Crystal  Case  Theory  Remark  Result
gaseous In(C5Me5)Me2  name: dimethyl(pentamethylcyclopentadienyl)indium  ωB97M-V//ωB97X-D3(BJ)  -  weight of In-centered 5p orbitals in the rearranged anion's excess-electron orbital 46 %; weight of In-centered 5s orbitals in the rearranged anion's excess-electron orbital 20 %; weight of C-centered 2p orbitals in the rearranged anion's excess-electron orbital 20 %; weight of H-centered 1s orbitals in the rearranged anion's excess-electron orbital 5 %; share of the molecular orbital holding the rearranged anion's excess electron that falls outside the free atoms' occupied shells 5 %; root-mean-square (RMS) radius of the attached electron's orbital in the structurally rearranged anion 2.4 Å
gaseous InCp  name: (cyclopentadienyl)indium  ωB97M-V//ωB97X-D3(BJ)  more diffuse functions might bind the anion more; the ion is at best metastable  weight of In-centered 5p orbitals in the rearranged anion's excess-electron orbital 91 %; weight of C-centered 2p orbitals in the rearranged anion's excess-electron orbital 5 %; root-mean-square (RMS) radius of the attached electron's orbital in the structurally rearranged anion 3.2 Å